Simulation summary

When conduction electrons in Mg(NO₃)₂·2H₂O [No. 14] is calculated with HSE06 with spin–orbit coupling, the Seebeck coefficient α for a doping density of 1e+18/cm³ at 600 K is -762 μV K⁻¹, the Seebeck coefficient α for a doping density of 1e+19/cm³ at 600 K is -563 μV K⁻¹, the Seebeck coefficient α for a doping density of 1e+20/cm³ at 600 K is -366 μV K⁻¹ and the Seebeck coefficient α for a doping density of 1e+21/cm³ at 600 K is -173 μV K⁻¹.